Computed values

Q: What does r2SCAN give for TaV5Nb [P-1]?
A: The volume is 14.7 Å^3/atom.

Q: What does rVV10 give for monoclinic ZrCu$_2$O$_3$ [P2$_1$/m, monoclinic]?
A: The volume is 13.1 Å^3/atom.

Task: estimate the PBEsol result for rhombohedral InZnRh$_4$Sc$_2$ [R$\bar{3}$m, rhombohedral].
Answer: volume 15.3 Å^3/atom

Q: What does HSE06+D3 give for monoclinic SiTe [C2, monoclinic]?
A: The minimum first-shell distance around Te is 2.523 Å and the longest Te–neighbour distance in the first coordination sphere is 2.524 Å.

Task: estimate the HSE06 result for tetragonal TaZrSrBaO$_6$ [P4/nmm, tetragonal] (shear strain of +0.75% between the [001] and [110] directions).
Answer: calculated band gap E$_g$ 0.00 eV

Task: estimate the SCAN+rVV10 result for tetragonal Ni$_2$PtCoGe$_2$ [P4mm, tetragonal] (in the PdPtNi$_2$Ge$_2$ lattice).
Answer: calculated band gap E$_g$ 0.00 eV

Q: What does MACE-MPA-0 (machine-learned potential) give for tetragonal GaNi$_2$Cr [P4/mmm, tetragonal]?
A: The minimum optical phonon frequency ω$_{min}$ at the Γ point (imaginary modes negative) is 117.3 cm⁻¹.

Q: What does r2SCAN give for tetragonal Ni$_2$PdLu$_3$ [P4/mmm, tetragonal] (+2% equibiaxial strain in (100))?
A: The lattice parameter c is 10.26 Å, the calculated density is 11.04 g cm⁻³, the avg. NN distance r$_{NN}$ is 2.881 Å, the minimum first-shell distance around Lu is 2.861 Å, the longest Lu–neighbour distance in the first coordination sphere is 3.626 Å and the relative change in the (100) interplanar spacing is -1.581 %.

Task: estimate the SevenNet-l3i5 (machine-learned potential) result for rhombohedral In$_2$Ga$_2$BaO$_7$ [R32, rhombohedral].
Answer: volume 20.8 Å^3/atom

Task: estimate the HSEsol result for NaLaHf2O6 [P4/mmm].
Answer: calculated lowest direct band-gap energy E$_{dir}$ 5.265 eV

Task: estimate the PBEsol result for Ta3Mo5 [Imm2] (at 8 GPa).
Answer: volume 15.6 Å^3/atom

Q: What does LDA give for rhombohedral Tc$_2$Ba$_6$N$_6$O [R$\bar{3}$, rhombohedral]?
A: The calculated band gap E$_g$ is 0.00 eV.